Simulation summary

BaCaSb (P4/nmm, #129), (1 0 0) facet, 7.4 Å film by r2SCAN+D3(BJ)+SOC => specific surface energy 0.6 J m-2